Relaxed structures from a DFT study of an Al vacancy near the interface of SiO2 on the polar faces of Al0.25Ga0.75N

They can include metastable forms and reference structures, such as a clean host or a free molecule. Learned potentials proposed many of the starting structures, and made any amorphous part.

A periodic cell (Al19Ga59H6N75O73Si33, charge -2, net moment 1 μB), relaxed in r2SCAN:
265
Lattice="11.4786 0 0 -0.4415 11.4701 0 0.8757 -0.6175 24.9292" pbc="T T T"
N 2.261 8.835 0.406
N 8.487 7.169 0.47
N 4.622 11.084 0.541
N 9.392 4.15 0.673
N 6.239 4.887 0.704
N 3.273 5.716 0.683
N 0.148 6.441 0.701
N 5.403 7.934 0.667
N 10.739 9.562 0.849
N 7.769 10.335 0.805
N 1.871 0.4 0.864
N 10.362 1.125 0.933
N 7.213 1.904 0.867
N 1.026 3.387 0.857
N 4.121 2.702 0.958
Ga 10.277 7.706 1.241
Ga 4.073 9.32 1.234
Ga 3.745 0.846 1.332
Ga 11.144 4.693 1.343
Ga 8.011 5.402 1.252
Ga 1.922 7.032 1.265
Ga 7.177 8.512 1.263
Al 1.046 10.051 1.315
Ga 6.773 0.083 1.351
Ga 8.997 2.388 1.413
Al 5.003 6.166 1.413
Al 9.462 10.845 1.446
Al 0.588 1.647 1.468
Ga 5.898 3.187 1.515
Ga 2.784 3.991 1.451
N 3.909 9.415 3.093
N 8.028 5.424 3.238
N 4.954 5.977 3.199
N 1.96 7.011 3.246
N 10.275 7.702 3.219
N 7.436 8.548 3.158
N 1.035 9.981 3.222
N 6.759 0.079 3.298
N 3.707 0.9 3.296
N 0.608 1.632 3.329
N 11.151 4.682 3.289
N 9.42 10.798 3.317
N 8.967 2.392 3.356
N 5.922 3.168 3.423
N 2.758 3.993 3.378
Ga 1.95 0.317 3.869
Ga 10.316 1.117 3.934
Ga 4.11 2.682 3.939
Ga 1.015 3.426 3.948
Ga 9.376 4.198 3.926
Al 6.278 4.979 3.909
Al 3.3 5.762 3.893
Ga 0.179 6.473 3.87
Ga 8.517 7.166 3.915
Al 2.398 8.767 3.857
Ga 10.749 9.493 3.868
Ga 7.629 10.295 3.944
Ga 4.54 10.984 3.89
Ga 7.195 1.852 3.97
N 1.93 0.336 5.828
N 6.329 4.951 5.824
N 3.222 5.749 5.817
N 2.395 8.735 5.81
N 10.758 9.505 5.824
N 10.311 1.106 5.874
N 7.187 1.823 5.916
N 4.107 2.652 5.895
N 0.983 3.437 5.888
N 9.436 4.205 5.881
N 0.186 6.443 5.858
N 8.528 7.229 5.861
N 7.619 10.306 5.891
N 4.588 11.01 5.882
N 5.426 8.024 6.005
Ga 2.778 3.967 6.443
Al 1.937 6.981 6.411
Al 4.158 9.234 6.429
Ga 1.056 10.018 6.431
Ga 9.418 10.773 6.449
Al 6.748 0.072 6.481
Ga 3.7 0.836 6.458
Ga 0.611 1.617 6.462
Ga 8.97 2.391 6.454
Ga 5.892 3.184 6.481
Al 11.177 4.691 6.45
Ga 8.063 5.454 6.518
Ga 5.02 6.27 6.452
Ga 10.299 7.73 6.453
Ga 7.149 8.485 6.494
N 11.177 4.661 8.344
N 1.927 6.955 8.335
N 6.754 0.1 8.389
N 3.663 0.887 8.438
N 0.64 1.576 8.417
N 8.972 2.381 8.383
N 2.802 3.913 8.396
N 10.276 7.759 8.411
N 4.153 9.25 8.394
N 1.052 10.089 8.417
N 9.431 10.769 8.396
N 5.863 3.216 8.454
N 8.033 5.436 8.486
N 5.057 6.217 8.533
N 7.162 8.48 8.505
Al 4.112 2.674 8.932
Ga 0.117 6.457 8.931
Ga 2.375 8.761 8.904
Al 1.945 0.363 9.018
Ga 10.304 1.103 8.965
Ga 7.201 1.9 9.018
Ga 1.031 3.388 9.027
Ga 9.409 4.162 9.02
Ga 3.283 5.676 9.023
Ga 10.768 9.527 9.048
Ga 7.65 10.274 9.004
Ga 4.551 11.037 9.017
Al 6.313 4.944 9.135
Ga 8.514 7.234 9.113
Al 5.42 7.999 9.091
N 4.082 2.718 10.785
N 10.297 1.118 10.881
N 9.432 4.097 10.941
N 0.147 6.48 10.865
N 2.349 8.682 10.856
N 7.683 10.293 10.934
N 1.969 0.377 10.982
N 7.255 1.908 10.979
N 0.991 3.302 10.983
N 3.197 5.711 11.035
N 4.528 11.02 11.026
N 6.318 4.921 11.114
N 8.538 7.233 11.067
N 5.34 8.075 11.147
N 10.812 9.567 11.063
Al 1.872 6.944 11.16
Ga 3.778 0.979 11.444
Ga 6.784 0.114 11.53
Ga 11.199 4.667 11.512
Ga 1.157 10.037 11.523
Ga 9.427 10.826 11.498
Al 0.544 1.538 11.553
Al 9.016 2.363 11.558
Ga 5.821 3.076 11.581
Al 3.942 9.323 11.647
Ga 2.746 3.885 11.658
Ga 8.159 5.4 11.67
Ga 10.33 7.731 11.739
Ga 7.209 8.534 11.68
Ga 4.975 6.217 11.785
O 5.119 2.011 13.053
O 2.721 9.721 13.116
O 11.719 0.968 13.183
H 2.786 3.753 13.178
O 6.95 -0.064 13.306
O 9.307 2.131 13.258
O 11.397 5.124 13.262
H 10.567 7.855 13.25
O 8.699 5.252 13.395
O 7.532 8.913 13.458
O 4.995 6.051 13.628
O 9.097 11.036 13.772
Si 10.3 1.079 13.96
Si 7.515 10.407 14.042
Si 10.095 5.235 14.188
Si 5.244 2.286 14.652
O 3.3 7.705 14.693
Si 3.03 9.287 14.688
O 6.41 3.436 14.8
O 4.403 10.071 14.949
Si 4.165 6.358 14.97
O 3.765 2.713 15.166
O 10.176 4.01 15.241
O 3.018 5.23 15.249
O 10.116 6.553 15.176
O 10.64 1.463 15.498
O 5.657 1.037 15.586
O 6.943 10.471 15.571
O 1.18 3.232 15.689
Si 2.715 3.747 15.823
O 1.885 9.566 15.805
O 7.779 5.59 15.918
Si 5.406 10.933 15.873
Si 11.09 2.952 16.012
Si 7.153 4.075 16.093
O 5.08 6.564 16.339
Si 8.974 6.673 16.294
O 8.652 8.27 16.525
O 10.922 9.68 16.649
O 8.169 3.004 16.758
O 5.965 4.262 17.188
Si 0.975 9.411 17.152
O 3.001 3.789 17.393
Si 9.477 9.405 17.356
O 4.935 10.583 17.372
O 10.659 3.059 17.585
O 8.609 10.751 17.645
Si 5.615 5.765 17.679
O 9.498 6.19 17.751
O 1.073 7.95 17.898
Si 9.105 2.969 18.092
O 1.453 10.555 18.219
O 6.944 6.291 18.501
Si 3.145 4.622 18.748
O 4.406 5.647 18.735
O 9.884 8.916 18.849
Si 5.39 -0.44 18.926
O 8.92 1.593 18.898
O 1.841 5.559 18.943
Si 8.457 5.793 18.932
Si 8.487 0.048 18.985
O 4.49 0.904 19.105
O 8.614 4.178 19.071
O 6.913 -0.03 19.203
Si 1.39 7.08 19.262
Si 1.699 -0.356 19.747
O 3.398 3.448 19.814
O 4.464 9.738 19.795
O 2.104 1.197 19.944
O 2.615 7.834 19.99
Si 3.591 1.867 20.08
O 11.198 10.89 20.147
Si 9.976 9.844 20.19
O 8.922 6.522 20.286
O 11.587 6.879 20.251
O 8.671 10.775 20.283
Si 3.278 9.117 20.727
O 2.155 10.282 20.792
Si 10.214 7.126 21.068
O 10.105 8.724 21.32
O 4.346 1.894 21.493
O 5.765 -0.267 22.077
O 3.627 8.652 22.239
Si 5.245 1.153 22.599
O 10.114 6.451 22.556
O 6.162 8.635 23.127
O 5.339 4.167 23.208
O 1.52 7.321 23.204
O 6.455 1.927 23.346
O 8.781 4.087 23.335
O 11.478 4.278 23.273
O 2.75 4.726 23.286
O 10.213 1.914 23.359
O 7.405 6.263 23.373
O 8.212 -0.568 23.495
O 1.546 0.889 23.5
O 4.692 6.598 23.502
O 8.764 8.332 23.535
Ga 6.02 10.372 23.526
Si 2.663 8.385 23.554
O 1.988 9.882 23.623
O 10.343 10.359 23.582
O 4.115 0.67 23.726
Ga 7.015 3.716 23.729
Ga 1.189 5.576 23.686
Si 8.959 6.744 23.672
Si 10.205 3.458 23.786
Si 4.2 5.072 23.828
Si 6.147 7.239 23.831
Ga 11.282 0.595 23.895
Si 2.711 -0.054 24.04
Si 8.869 9.865 23.971
H 8.049 1.263 24.771
H 1.934 2.754 24.762
H 11.563 9.036 24.757
H 5.08 2.134 24.875

A periodic cell (Al19Ga59H6N75O73Si33, charge -2, net moment 1 μB), relaxed in r2SCAN:
265
Lattice="11.4786 0 0 -0.4415 11.4701 0 0.8757 -0.6175 24.9292" pbc="T T T"
N 2.272 8.839 0.42
N 8.497 7.179 0.482
N 4.627 11.083 0.56
N 9.4 4.156 0.675
N 6.244 4.898 0.721
N 3.284 5.721 0.701
N 0.156 6.447 0.708
N 5.412 7.94 0.691
N 7.776 10.344 0.812
N 1.879 0.405 0.869
N 10.371 1.133 0.934
N 7.221 1.911 0.871
N 1.036 3.393 0.859
N 10.745 9.569 0.852
N 4.131 2.707 0.965
Ga 3.753 0.85 1.331
Ga 11.151 4.698 1.343
Ga 8.022 5.415 1.254
Ga 1.928 7.036 1.27
Ga 10.279 7.713 1.252
Ga 4.092 9.313 1.26
Al 1.05 10.055 1.313
Ga 6.787 0.086 1.355
Ga 9.007 2.395 1.411
Al 5.015 6.184 1.437
Ga 7.191 8.519 1.371
Al 0.595 1.653 1.468
Ga 5.909 3.193 1.518
Ga 2.792 3.995 1.452
Al 9.466 10.852 1.453
N 3.908 9.415 3.128
N 8.04 5.434 3.242
N 4.955 5.983 3.231
N 10.307 7.696 3.228
N 7.357 8.531 3.224
N 1.037 9.987 3.223
N 6.774 0.083 3.304
N 3.716 0.905 3.299
N 0.622 1.64 3.33
N 11.163 4.683 3.292
N 1.972 7.011 3.257
N 9.442 10.823 3.322
N 8.979 2.403 3.358
N 5.934 3.172 3.429
N 2.764 3.993 3.383
Ga 1.956 0.319 3.86
Ga 10.327 1.123 3.926
Ga 4.121 2.687 3.931
Ga 1.02 3.428 3.943
Ga 9.383 4.213 3.917
Al 6.297 4.985 3.901
Al 3.297 5.759 3.891
Ga 0.185 6.476 3.863
Ga 8.498 7.223 3.872
Al 2.384 8.772 3.851
Ga 10.744 9.495 3.853
Ga 7.644 10.242 3.899
Ga 4.559 10.995 3.876
Ga 7.211 1.85 3.96
N 1.936 0.339 5.827
N 6.34 4.951 5.826
N 3.224 5.748 5.825
N 2.389 8.736 5.813
N 10.76 9.507 5.821
N 10.319 1.112 5.875
N 7.197 1.826 5.913
N 4.115 2.656 5.895
N 0.988 3.438 5.889
N 9.444 4.208 5.88
N 0.194 6.44 5.862
N 8.539 7.226 5.855
N 7.625 10.311 5.885
N 4.594 11.016 5.881
N 5.423 8.016 6.093
Ga 3.702 0.845 6.45
Ga 8.98 2.395 6.446
Ga 2.776 3.958 6.439
Al 11.182 4.692 6.446
Al 1.932 6.98 6.411
Ga 10.309 7.729 6.439
Al 4.107 9.284 6.422
Ga 1.046 10.026 6.425
Ga 9.425 10.781 6.432
Al 6.761 0.075 6.467
Ga 0.616 1.619 6.457
Ga 5.904 3.175 6.471
Ga 8.08 5.457 6.507
Ga 5.007 6.195 6.471
Ga 7.224 8.505 6.471
N 11.182 4.66 8.344
N 1.931 6.955 8.335
N 6.76 0.101 8.381
N 3.669 0.883 8.434
N 0.647 1.575 8.416
N 8.977 2.382 8.379
N 5.868 3.217 8.449
N 2.808 3.911 8.395
N 10.279 7.761 8.406
N 4.168 9.238 8.371
N 1.061 10.089 8.415
N 9.437 10.768 8.389
N 8.038 5.436 8.48
N 5.061 6.223 8.516
N 7.151 8.477 8.478
Al 4.118 2.672 8.927
Ga 0.117 6.457 8.927
Ga 2.376 8.759 8.897
Al 1.951 0.363 9.017
Ga 10.309 1.102 8.957
Ga 7.208 1.902 9.011
Ga 1.034 3.386 9.025
Ga 9.415 4.16 9.014
Ga 3.279 5.673 9.02
Ga 10.773 9.528 9.043
Ga 7.655 10.278 8.988
Ga 4.561 11.041 9.006
Al 6.323 4.939 9.128
Ga 8.519 7.231 9.098
Al 5.425 7.999 9.113
N 4.087 2.717 10.778
N 2.358 8.684 10.846
N 10.301 1.117 10.874
N 9.436 4.097 10.936
N 0.152 6.481 10.862
N 7.688 10.287 10.919
N 1.978 0.378 10.981
N 7.259 1.907 10.972
N 0.996 3.302 10.982
N 3.204 5.712 11.026
N 4.533 11.016 11.014
N 6.32 4.922 11.103
N 8.539 7.235 11.052
N 5.344 8.073 11.14
N 10.82 9.566 11.06
Al 1.877 6.946 11.15
Ga 3.786 0.98 11.446
Ga 6.791 0.111 11.518
Ga 11.203 4.667 11.51
Ga 1.165 10.039 11.526
Ga 9.432 10.824 11.49
Al 0.548 1.536 11.55
Al 9.02 2.362 11.552
Ga 5.825 3.074 11.575
Al 3.945 9.326 11.646
Ga 2.751 3.883 11.652
Ga 8.164 5.401 11.66
Ga 10.332 7.732 11.732
Ga 7.217 8.534 11.677
Ga 4.979 6.211 11.785
O 5.113 2.004 13.046
O 2.712 9.724 13.109
O 11.719 0.96 13.177
H 2.801 3.765 13.173
H 10.55 7.853 13.245
O 6.951 -0.068 13.293
O 9.309 2.127 13.251
O 11.398 5.128 13.258
O 8.701 5.26 13.385
O 7.53 8.911 13.453
O 5.002 6.045 13.624
O 9.095 11.034 13.767
Si 10.3 1.076 13.955
Si 7.513 10.406 14.038
Si 10.095 5.237 14.183
Si 5.24 2.284 14.647
O 3.306 7.704 14.665
Si 3.027 9.284 14.682
O 6.409 3.433 14.789
O 4.401 10.072 14.933
Si 4.168 6.357 14.964
O 3.763 2.716 15.16
O 10.172 4.007 15.229
O 3.02 5.232 15.243
O 10.118 6.552 15.173
O 10.642 1.462 15.491
O 5.652 1.034 15.578
O 6.937 10.47 15.565
O 1.177 3.237 15.678
Si 2.712 3.75 15.819
O 1.891 9.552 15.807
O 7.778 5.591 15.907
Si 5.399 10.93 15.868
Si 11.088 2.954 16.005
Si 7.151 4.076 16.084
O 5.079 6.57 16.333
Si 8.974 6.673 16.291
O 8.654 8.27 16.518
O 10.929 9.671 16.644
O 8.165 3.005 16.749
O 5.959 4.266 17.172
Si 0.979 9.401 17.157
O 2.992 3.792 17.389
Si 9.483 9.403 17.352
O 4.922 10.577 17.363
O 10.655 3.062 17.576
O 8.618 10.752 17.632
Si 5.613 5.767 17.673
O 9.495 6.188 17.746
O 1.074 7.941 17.903
Si 9.1 2.97 18.085
O 1.459 10.547 18.219
O 6.943 6.289 18.493
Si 3.145 4.619 18.749
O 4.404 5.647 18.726
O 9.886 8.915 18.845
Si 5.39 -0.448 18.921
O 8.915 1.592 18.886
Si 8.457 5.793 18.931
Si 8.491 0.044 18.974
O 1.841 5.552 18.955
O 4.497 0.9 19.103
O 8.61 4.177 19.064
O 6.917 -0.045 19.182
Si 1.389 7.075 19.273
Si 1.705 -0.361 19.748
O 3.409 3.442 19.806
O 4.466 9.732 19.793
O 2.112 1.192 19.941
O 2.616 7.831 19.993
Si 3.6 1.861 20.081
O 11.203 10.886 20.143
Si 9.979 9.843 20.188
O 8.923 6.519 20.285
O 11.584 6.876 20.258
O 8.675 10.777 20.272
Si 3.283 9.112 20.732
O 2.161 10.279 20.793
Si 10.21 7.123 21.079
O 10.104 8.723 21.316
O 4.354 1.89 21.493
O 5.77 -0.267 22.088
O 3.637 8.647 22.239
Si 5.254 1.156 22.606
O 10.105 6.456 22.567
O 6.161 8.637 23.147
O 5.343 4.172 23.219
O 1.534 7.323 23.211
O 8.782 4.079 23.338
O 11.482 4.289 23.272
O 2.759 4.729 23.305
O 6.46 1.935 23.351
O 10.229 1.921 23.357
O 7.412 6.269 23.399
O 8.214 -0.559 23.505
O 1.555 0.886 23.499
O 4.699 6.605 23.521
O 8.767 8.347 23.53
Ga 6.026 10.374 23.54
Si 2.681 8.383 23.563
O 2.01 9.882 23.629
O 10.344 10.365 23.583
O 4.122 0.68 23.734
Ga 7.019 3.727 23.741
Ga 1.195 5.581 23.695
Si 8.962 6.765 23.696
Si 10.211 3.464 23.788
Si 4.209 5.079 23.845
Ga 11.289 0.597 23.897
Si 6.156 7.246 23.861
Si 2.721 -0.051 24.045
Si 8.87 9.873 23.986
H 8.057 1.268 24.775
H 1.944 2.761 24.763
H 11.562 9.039 24.76
H 5.092 2.141 24.882

A periodic cell (Al19Ga59H6N75O73Si33, charge -1), relaxed in r2SCAN:
265
Lattice="11.4786 0 0 -0.4415 11.4701 0 0.8757 -0.6175 24.9292" pbc="T T T"
N 2.3 8.81 0.329
N 8.523 7.191 0.476
N 4.641 11.116 0.527
N 9.409 4.158 0.676
N 6.261 4.917 0.707
N 3.292 5.731 0.688
N 0.166 6.452 0.702
N 5.403 7.969 0.707
N 1.918 0.457 0.821
N 7.806 10.356 0.811
N 10.395 1.141 0.929
N 7.234 1.917 0.87
N 4.158 2.75 0.925
N 1.048 3.405 0.851
N 10.826 9.587 0.923
Ga 4.05 9.349 1.085
Ga 8.035 5.421 1.248
Ga 10.303 7.717 1.247
Al 1.173 10.091 1.179
Ga 6.804 0.091 1.335
Ga 3.783 0.912 1.29
Ga 11.158 4.699 1.339
Ga 1.937 7.023 1.252
Ga 7.225 8.531 1.349
Ga 9.023 2.395 1.409
Ga 2.805 4.006 1.444
Al 5.019 6.182 1.431
Al 9.502 10.864 1.442
Al 0.617 1.662 1.451
Ga 5.931 3.216 1.513
N 3.443 9.676 2.973
N 1.792 10.048 3.016
N 8.044 5.42 3.236
N 4.947 5.983 3.217
N 10.32 7.658 3.229
N 7.387 8.535 3.192
N 6.736 0.055 3.287
N 3.772 1.005 3.266
N 0.648 1.602 3.317
N 11.163 4.653 3.29
N 1.972 6.942 3.254
N 9.457 10.825 3.318
N 8.988 2.374 3.357
N 5.964 3.189 3.421
N 2.767 3.977 3.372
Ga 2.061 0.394 3.862
Ga 9.379 4.191 3.931
Al 6.296 4.998 3.916
Al 3.312 5.707 3.913
Ga 0.183 6.423 3.901
Ga 8.431 7.186 3.901
Ga 7.579 10.224 3.927
Ga 4.511 11.099 3.907
Ga 10.349 1.122 3.95
Ga 7.212 1.847 3.969
Ga 4.159 2.742 3.952
Ga 1.032 3.409 3.954
Al 2.412 8.559 4.003
Ga 10.411 9.369 3.979
N 1.946 0.318 5.807
N 6.333 4.952 5.831
N 3.221 5.727 5.832
N 10.758 9.487 5.833
N 10.325 1.097 5.883
N 7.19 1.812 5.913
N 4.12 2.648 5.902
N 0.991 3.416 5.891
N 9.44 4.193 5.884
N 0.191 6.419 5.879
N 8.53 7.224 5.863
N 2.392 8.692 5.863
N 7.62 10.3 5.887
N 4.577 10.996 5.87
N 5.397 8.02 5.998
Ga 1.061 10.017 6.446
Al 6.754 0.062 6.485
Ga 3.707 0.839 6.485
Ga 0.622 1.601 6.479
Ga 8.974 2.382 6.463
Ga 5.906 3.183 6.495
Ga 2.782 3.947 6.469
Al 11.178 4.663 6.469
Ga 8.069 5.448 6.527
Ga 5.02 6.264 6.474
Al 1.933 6.929 6.474
Ga 10.293 7.688 6.492
Ga 7.132 8.473 6.486
Al 4.164 9.227 6.485
Ga 9.401 10.783 6.477
N 6.752 0.089 8.39
N 3.666 0.878 8.444
N 0.65 1.557 8.426
N 8.976 2.366 8.389
N 2.804 3.9 8.411
N 11.18 4.644 8.357
N 1.927 6.937 8.369
N 10.282 7.75 8.432
N 4.149 9.249 8.42
N 1.055 10.08 8.415
N 9.436 10.755 8.408
N 5.869 3.207 8.461
N 8.038 5.427 8.492
N 5.057 6.208 8.544
N 7.156 8.469 8.502
Al 4.117 2.665 8.95
Ga 2.37 8.749 8.935
Ga 10.31 1.091 8.984
Ga 7.205 1.889 9.03
Ga 1.033 3.372 9.049
Ga 9.41 4.148 9.034
Ga 0.115 6.437 8.965
Ga 7.649 10.259 9.015
Ga 4.554 11.036 9.048
Al 1.954 0.351 9.053
Al 6.317 4.936 9.148
Ga 3.289 5.66 9.055
Ga 8.509 7.226 9.125
Al 5.421 7.989 9.113
Ga 10.776 9.52 9.082
N 4.085 2.712 10.792
N 10.302 1.106 10.893
N 0.148 6.468 10.889
N 2.35 8.67 10.873
N 7.691 10.282 10.941
N 1.985 0.37 11.006
N 7.257 1.899 10.987
N 0.991 3.289 10.999
N 9.433 4.086 10.95
N 4.532 11.017 11.044
N 6.319 4.914 11.122
N 3.198 5.7 11.052
N 8.54 7.227 11.074
N 10.827 9.562 11.086
Al 1.872 6.933 11.191
N 5.341 8.066 11.155
Ga 6.793 0.103 11.54
Ga 3.795 0.986 11.508
Ga 11.197 4.653 11.535
Ga 9.433 10.815 11.53
Al 0.55 1.523 11.574
Al 9.02 2.352 11.571
Ga 5.823 3.069 11.586
Al 3.945 9.318 11.649
Ga 1.176 10.034 11.594
Ga 2.747 3.872 11.672
Ga 8.16 5.392 11.678
Ga 7.211 8.525 11.692
Ga 4.976 6.208 11.803
Ga 10.331 7.724 11.759
O 5.085 1.976 13.047
O 2.654 9.75 13.112
O 11.718 0.941 13.197
H 2.784 3.734 13.19
O 6.958 -0.062 13.314
O 9.312 2.116 13.267
O 11.393 5.117 13.279
H 10.56 7.852 13.27
O 8.695 5.241 13.398
O 7.526 8.904 13.466
O 4.984 6.046 13.641
O 9.094 11.021 13.779
Si 10.3 1.065 13.976
Si 7.508 10.397 14.053
Si 10.087 5.227 14.201
O 3.265 7.707 14.644
Si 5.216 2.276 14.651
Si 2.995 9.291 14.678
O 6.388 3.422 14.78
O 4.384 10.065 14.893
Si 4.135 6.366 14.969
O 3.74 2.715 15.153
O 10.154 3.999 15.246
O 2.992 5.235 15.247
O 10.102 6.547 15.182
O 10.632 1.453 15.512
O 5.629 1.025 15.578
O 6.915 10.456 15.573
O 1.158 3.233 15.694
Si 2.693 3.748 15.82
O 1.879 9.573 15.815
Si 5.373 10.917 15.848
O 7.75 5.598 15.901
Si 11.071 2.948 16.024
Si 7.123 4.082 16.075
O 5.036 6.591 16.342
Si 8.948 6.676 16.288
O 8.633 8.274 16.511
O 10.904 9.685 16.627
O 8.136 3.017 16.752
Si 0.95 9.415 17.149
O 5.923 4.278 17.154
Si 9.461 9.411 17.338
O 4.869 10.559 17.333
O 2.99 3.78 17.387
O 10.628 3.061 17.592
O 8.6 10.762 17.62
Si 5.58 5.774 17.671
O 9.462 6.193 17.748
O 1.042 7.947 17.879
Si 9.07 2.977 18.089
O 1.417 10.552 18.229
O 6.91 6.292 18.495
Si 3.115 4.62 18.739
O 4.376 5.644 18.732
O 9.873 8.928 18.833
Si 5.35 -0.435 18.878
O 8.878 1.598 18.888
O 1.804 5.551 18.921
Si 8.423 5.796 18.93
Si 8.455 0.05 18.954
O 6.877 -0.039 19.139
O 4.459 0.915 19.056
O 8.579 4.182 19.072
Si 1.36 7.074 19.238
Si 1.665 -0.36 19.756
O 3.353 3.449 19.812
O 4.424 9.758 19.769
O 2.101 1.181 19.975
O 2.6 7.819 19.953
Si 3.583 1.869 20.058
O 11.565 6.892 20.241
Si 9.942 9.856 20.173
O 11.159 10.911 20.156
O 8.895 6.525 20.285
O 8.626 10.773 20.257
Si 3.249 9.108 20.682
O 2.105 10.247 20.797
Si 10.189 7.138 21.054
O 10.068 8.735 21.307
O 4.398 1.909 21.442
O 5.81 -0.248 22.047
O 3.629 8.639 22.19
Si 5.29 1.179 22.556
O 10.113 6.466 22.551
O 5.342 4.144 23.229
O 1.504 7.335 23.188
O 6.144 8.657 23.174
O 6.501 1.938 23.321
O 8.799 4.095 23.338
O 11.494 4.282 23.276
O 2.763 4.749 23.296
O 10.225 1.915 23.37
O 7.423 6.274 23.416
O 8.267 -0.549 23.491
O 1.564 0.896 23.453
O 4.73 6.593 23.494
O 8.761 8.348 23.536
Si 2.677 8.376 23.495
Ga 6.076 10.411 23.49
O 10.398 10.341 23.626
O 4.149 0.699 23.679
Ga 7.036 3.731 23.723
Ga 1.193 5.588 23.672
Si 8.981 6.766 23.684
O 2.034 9.887 23.654
Si 10.22 3.463 23.786
Si 4.218 5.079 23.829
Ga 11.307 0.598 23.881
Si 6.167 7.251 23.855
Si 2.747 -0.017 23.994
Si 8.906 9.871 23.984
H 8.075 1.28 24.773
H 5.12 2.203 24.842
H 1.955 2.778 24.755
H 11.646 9.066 24.827
